First-principles data

BiZrIrO$_6$ (P-31c) by DFT (r2SCAN) => formation energy per atom -1.8 eV/atom